DFT results

compound  system  theory  remark  result
otherwise clean Si(001)-2×1  reaction CH3* + H* → CH4(g) (recombinative desorption) at facing atoms of two dimer rows (Si-CH3 and Si-H), 2.36 nm² cell  transition-state theory on r2SCAN+rVV10  this method missed its lab check on barriers; a bare dimer is flat rather than buckled in some state; a state with two lone dangling bonds may have a lower, spin-polarized form  log10 of the rate constant of crossing the barrier in s⁻¹ (400 °C) -7.6; log10 of the rate constant of crossing the barrier in s⁻¹ (600 °C) -2.8; log10 of the rate constant of crossing the barrier in s⁻¹ (800 °C) 0.2; log10 of the rate constant of crossing the barrier in s⁻¹ (1000 °C) 2.3
α-cristobalite SiO2(101) with 4.9 Q3 silanols (single Si-OH) per nm²  reaction Hf-O-H* + Hf(NMe2)4 → Hf-O-Hf(NMe2)3* + HNMe2 (next cycle's ligand exchange; following O-H* + HfCl4 → O-HfCl3* + HCl and then O-HfCl3* + H2O → O-HfCl2(OH)* + HCl and then O-HfCl2(OH)* + H2O → O-HfCl(OH)2* + HCl and then O-HfCl(OH)2* + H2O → O-Hf(OH)3* + HCl; the grafted Hf is bonded to one O and one OH of the surface), slab model with a 1.63 nm² lateral cell  transition-state theory on rev-vdW-DF2//r2SCAN+rVV10  r2SCAN+rVV10 missed its lab check on barriers; a lower path may exist; other bonds change too; the products lie above the transition state  log10 of the rate constant of crossing the barrier in s⁻¹ (from the adsorbed state, 100 °C) 11.5; log10 of the rate constant of crossing the barrier in s⁻¹ (from the adsorbed state, 200 °C) 11.9; log10 of the rate constant of crossing the barrier in s⁻¹ (from the adsorbed state, 300 °C) 12.2